Computed values

crystal, space group, theory, remark, result
CuNb2O6, Pbcn, r²SCAN+U, -, maximum on-site magnetic moment 0.74 Bohr magnetons; net magnetization 0.00 T; E(lowest non-FM order) − E(FM) -3 meV per magnetic atom
VRu, "Pmma, #51", r2SCAN, -, maximum on-site magnetic moment 0.63 Bohr magnetons; net magnetization 0.00 T; unsigned degree of spin polarisation at EF 0.00 %; E(lowest non-FM order) − E(FM) -13 meV per magnetic atom
Ba3WC3, P63, r2SCAN, the magnetic order is undecided, maximum on-site magnetic moment 0.17 Bohr magnetons; net magnetization 0.00 T; E(lowest non-FM order) − E(FM) -1 meV per magnetic atom
CoCu6Ga3, "P4/mmm, #123", r2SCAN, -, maximum on-site magnetic moment 0.90 Bohr magnetons; net magnetization 0.08 T; unsigned degree of spin polarisation at EF 6 %; E(lowest non-FM order) − E(FM) 10 meV per magnetic atom
Cs6O, "Fd-3m, #227", r2SCAN, the magnetic order is undecided, maximum on-site magnetic moment 0.05 Bohr magnetons; net magnetization 0.01 T; unsigned degree of spin polarisation at EF 21 %
Fe3Co4, "I4/mmm, #139", r2SCAN, -, maximum on-site magnetic moment 3.06 Bohr magnetons; net magnetization 2.35 T; unsigned degree of spin polarisation at EF 26 %; E(lowest non-FM order) − E(FM) 93 meV per magnetic atom
Mg3NiO4, "R-3m, #166", r²SCAN+U, the magnetic order is undecided, maximum on-site magnetic moment 1.69 Bohr magnetons; net magnetization 0.31 T; E(lowest non-FM order) − E(FM) 0.0 meV per magnetic atom
Gd3ScO6, "P21/c, #14", r2SCAN, the magnetic order is undecided, maximum on-site magnetic moment 6.85 Bohr magnetons; net magnetization 0.60 T; E(lowest non-FM order) − E(FM) -2 meV per magnetic atom
MgMnPd, "P4/nmm, #129", r2SCAN, -, maximum on-site magnetic moment 3.97 Bohr magnetons; net magnetization 0.00 T; unsigned degree of spin polarisation at EF 0.00 %; E(lowest non-FM order) − E(FM) -246 meV per magnetic atom
Os3O6Br4, "Pmmm, #47", r²SCAN+rVV10, the magnetic order is undecided, maximum on-site magnetic moment 0.19 Bohr magnetons; net magnetization 0.05 T; unsigned degree of spin polarisation at EF 56 %; E(lowest non-FM order) − E(FM) 0.0 meV per magnetic atom
MgCrTe2, "P-3m1, #164", r2SCAN, -, maximum on-site magnetic moment 3.82 Bohr magnetons; net magnetization 0.47 T; unsigned degree of spin polarisation at EF 100 %; E(lowest non-FM order) − E(FM) 34.5 meV per magnetic atom
MnIrO4, "Cmmm, #65", r2SCAN, -, maximum on-site magnetic moment 2.71 Bohr magnetons; net magnetization 0.40 T; unsigned degree of spin polarisation at EF 65 %; E(lowest non-FM order) − E(FM) 17 meV per magnetic atom
Mg9Ni16O32, "R3, #146", r²SCAN+U, -, maximum on-site magnetic moment 1.65 Bohr magnetons; net magnetization 0.13 T; E(lowest non-FM order) − E(FM) -41 meV per magnetic atom
NiAs-type iron mononitride, -, r2SCAN, -, maximum on-site magnetic moment 2.89 Bohr magnetons; net magnetization 0.00 T; unsigned degree of spin polarisation at EF 0.00 %; E(lowest non-FM order) − E(FM) -18 meV per magnetic atom
Ti3Mo3Si2, "R32, #155", r2SCAN, the magnetic order is undecided, maximum on-site magnetic moment 0.23 Bohr magnetons; net magnetization 0.10 T; unsigned degree of spin polarisation at EF 14 %; E(lowest non-FM order) − E(FM) 3 meV per magnetic atom
GdTiMoO6, "P212121, #19", r²SCAN+U, the magnetic order is undecided, maximum on-site magnetic moment 6.87 Bohr magnetons; net magnetization 0.00 T; E(lowest non-FM order) − E(FM) -1 meV per magnetic atom
Co4Mn19S14, P-4m2, r2SCAN, -, maximum on-site magnetic moment 4.15 Bohr magnetons; net magnetization 0.38 T; unsigned degree of spin polarisation at EF 54 %; E(lowest non-FM order) − E(FM) -119 meV per magnetic atom
SrNi6Al6TiO18, "R-3, #148", r²SCAN+U, -, maximum on-site magnetic moment 1.65 Bohr magnetons; net magnetization 0.00 T; E(lowest non-FM order) − E(FM) -40.7 meV per magnetic atom
Zn2NiTi3O9, P-3, r2SCAN, the magnetic order is undecided, maximum on-site magnetic moment 1.63 Bohr magnetons; net magnetization 0.15 T; E(lowest non-FM order) − E(FM) 0.0 meV per magnetic atom
ordered MnGe0.25Si0.75, "R3, #146", r2SCAN, -, maximum on-site magnetic moment 2.28 Bohr magnetons; net magnetization 0.98 T; unsigned degree of spin polarisation at EF 51 %; E(lowest non-FM order) − E(FM) 50 meV per magnetic atom
AlSi2Se6, "I-42d, #122", r²SCAN+rVV10, the magnetic order is undecided, maximum on-site magnetic moment 0.09 Bohr magnetons; net magnetization 0.05 T; unsigned degree of spin polarisation at EF 72 %; E(lowest non-FM order) − E(FM) 3 meV per magnetic atom
FeAu2AlO4, "C2/m, #12", r²SCAN+U, -, maximum on-site magnetic moment 3.97 Bohr magnetons; net magnetization 0.00 T; E(lowest non-FM order) − E(FM) -16 meV per magnetic atom
BiVO3, "P21/c, #14", r²SCAN+U, -, maximum on-site magnetic moment 1.53 Bohr magnetons; net magnetization 0.00 T; E(lowest non-FM order) − E(FM) -2 meV per magnetic atom
FeCo4Ni3, "I4/mmm, #139", r2SCAN, -, maximum on-site magnetic moment 2.97 Bohr magnetons; net magnetization 1.66 T; unsigned degree of spin polarisation at EF 63 %; E(lowest non-FM order) − E(FM) 118 meV per magnetic atom
V2H, P42/mnm, r²SCANh, -, maximum on-site magnetic moment 0.08 Bohr magnetons; net magnetization 0.12 T
TiCrSi4, "F222, #22", r2SCAN, -, maximum on-site magnetic moment 1.33 Bohr magnetons; net magnetization 0.00 T; unsigned degree of spin polarisation at EF 0.00 %; E(lowest non-FM order) − E(FM) -13 meV per magnetic atom
Ti5V2O13, P-1, r²SCAN+U, the magnetic order is undecided, maximum on-site magnetic moment 1.45 Bohr magnetons; net magnetization 0.22 T; E(lowest non-FM order) − E(FM) 0.0 meV per magnetic atom
Pb2Pt2O7, Fd-3m, r2SCAN, -, maximum on-site magnetic moment 0.17 Bohr magnetons; net magnetization 0.05 T; unsigned degree of spin polarisation at EF 60 %; E(lowest non-FM order) − E(FM) 8 meV per magnetic atom
CuFe2Se3, "Pnma, #62", r2SCAN, -, maximum on-site magnetic moment 3.31 Bohr magnetons; net magnetization 0.00 T; E(lowest non-FM order) − E(FM) -335 meV per magnetic atom
GdAlWO6, "Pna21, #33", r2SCAN, the magnetic order is undecided, maximum on-site magnetic moment 6.87 Bohr magnetons; net magnetization 0.00 T; E(lowest non-FM order) − E(FM) -1 meV per magnetic atom
K4ZnMnV4O14, C2/m, r²SCAN+U, the magnetic order is undecided, maximum on-site magnetic moment 4.19 Bohr magnetons; net magnetization 0.14 T; E(lowest non-FM order) − E(FM) 0.0 meV per magnetic atom
K5NaNi4O8, Amm2, r²SCAN+U, the magnetic order is undecided, maximum on-site magnetic moment 0.81 Bohr magnetons; net magnetization 0.08 T; E(lowest non-FM order) − E(FM) -0.1 meV per magnetic atom